crystal	space group	theory	result
Er6Cu16Al7	Fm-3m	Meep, on r2SCAN	extinction ratio of the wire-grid polariser at a wavelength of 365 nm 22.2 dB; 365 nm transmittance as a wire-grid polarizer 65 %
spinel CdRh2O4	-	PBEsol, with the gap widened to HSE06's	high-frequency dielectric constant with the band gap corrected to the HSE06 value 6.5; total (electronic + ionic) dielectric constant with the gap shifted to that of HSE06 10.0
MnTi3Se6	R-3	Boltzmann equation in r2SCAN	wave-like tunneling fraction of the lattice thermal conductivity at 300 K calculated with r2SCAN 10.05 %; r2SCAN average phonon linewidth-to-frequency ratio at 300 K 3.3 %
CaNb6Sn6	P6/mmm	r2SCAN+rVV10	bulk modulus 121 GPa
TiNb4In	Cmmm	DFT (r2SCAN)	bulk modulus 146 GPa
SrLa2WO7 (011)	P2_1/c	DFT (r2SCAN)	surface energy σ 0.87 J m⁻²
Mn2Pd4GaSb	R-3m	Meep, on r2SCAN	image contrast of the mask's dense lines 96.4 %; mask-induced best-focus difference between two pitches 6.3 nm
Sr5P8	C2/m	phonons at Γ and the response to a field (r2SCAN)	static dielectric constant used in AMSET 18.2; effective polar optical phonon energy 22 meV